According to DFT-PBEsol, AgGdO (space group P4/nmm, No. 129) (remark: without LO-TO splitting) has a highest zone-center phonon of 513 cm⁻¹.
At the DFT-PBEsol level, SeTe3Zn4 (space group Cm, No. 8) shows a theoretical band gap of 1.07 eV.